DFT-LDA gives oxygen-site phosphorus (P_O) in spinel Ni2GeO4 (1 in every 32 substituted) (remark: doubtful: it includes the strain energy of another functional's geometry) an energy of substitution of 4.20 eV.

PET-MAD-S 1.6 (machine-learned potential) gives a neutral vacancy on the zinc sublattice (V_Zn) in tetragonal ZnMoZrHf [P4mm, no. 99] (32 atoms per supercell, pure elements as reference) a defect formation energy of 1.73 eV.

DFT (PBEsol) predicts that gold-site rhodium (Rh_Au) in tetragonal Au2Ti [I4/mmm, no. 139] (1 in every 18 substituted) has an energy of substitution of -0.71 eV.

r2SCAN+rVV10 predicts that tin-site bismuth (Bi_Sn) (next to 3 S and 3 Se) in trigonal Sn4NbS8Se2 [P-3m1, no. 164] (1 in every 16 substituted) has an energy of substitution of 1.40 eV.

r2SCAN+D3(BJ) gives the (10-10) facet of trigonal AlIn5As6 [P31m, no. 157] (19.1 Å thick) a surface energy per unit area of 0.66 J m-2.

HSEsol predicts that a (110) slab of AlZnCuPd (approx. thickness 11 Å, Ga instead of the outermost Al) (remark: doubtful) has a density of states within about 0.2 eV of the Fermi energy of 0.254 states/eV per atom.

PET-OMAD-S (machine-learned potential) gives triclinic Ga3AlMg2S4Se4 [P1, no. 1] a polycrystalline shear modulus in the Voigt-Reuss-Hill approximation of 19.95 GPa, a Hill-averaged Young's modulus of 50.79 GPa, a max. Γ phonon freq. (computed cell) of 428.3 cm⁻¹, a mixing enthalpy with respect to P1 MgGa2S2Se2 and P1 MgAl2S2Se2 of -0.285 meV atom⁻¹, an isotropic Poisson ratio (VRH) of 0.273 and an isotropic aggregate VP of 4.149 km/s.

DFT (PBEsol) predicts that triclinic BiPd2O4 [P-1, no. 2] has a density of states within about 0.4 eV of the Fermi energy of 0.238 states/eV per atom.

DFT (PBEsol) predicts that the (11-20) surface of Ru5Pt [P-6m2] (5.4 Å film) has a density of states within about 0.2 eV of the Fermi energy of 1.445 states/eV per atom.

r2SCAN+rVV10 gives the (010) surface of Pt6Ni5Si [Cmmm] (17.3 Å film) a density of states within about 0.2 eV of the Fermi energy of 0.945 states/eV per atom, a spin polarisation near the Fermi level of -63.55 % and a highest spin magnetic moment among all atomic sites of 1.084 μB.

optB88-vdW predicts that titanium-site gold (Au_Ti) (15-fold site) in hexagonal Ti5Ge3 [P6_3/mcm, no. 193] (1 in every 20 substituted) has a density of states within about 0.4 eV of the Fermi energy of 0.772 states/eV per atom.

r2SCAN+rVV10 gives neutral interstitial chlorine (Cl_i) in trigonal PbLa2Cl2 [P-3m1, no. 164] (30 atoms per supercell, pure elements as reference) a defect formation energy of -2.38 eV.

r2SCAN meta-GGA predicts that the (110) facet of tetragonal Rh2IrTi3 [P4/mmm, no. 123] (8.2 Å thick) has a surface energy per unit area of 2.12 J m-2.

DFT (PBEsol) predicts that trigonal BiFr2F6 [P-3m1, no. 164] has a lowest zone-centre optic mode frequency (negative when imaginary) of 38.82 cm⁻¹.

DFT (PBEsol) predicts that tetragonal Al5IrFe4 [P4/mmm, no. 123] has a density of states within about 0.2 eV of the Fermi energy of 0.890 states/eV per atom, a spin polarisation near the Fermi level of -68.54 %, a polycrystalline shear modulus in the Voigt-Reuss-Hill approximation of 117.2 GPa, a Hill-averaged Young's modulus of 294.4 GPa, an elastic tensor component C11 of 312.7 GPa and an elastic tensor component C12 of 140.6 GPa.

AM05 predicts that silicon-site gallium (Ga_Si) (site 1 of 2) in monoclinic ZnMgSiO4 [Cm, no. 8] (1 in every 4 substituted) has a net spin magnetization integrated over the cell of 1 μB and a highest spin magnetic moment among all atomic sites of 0.566 μB.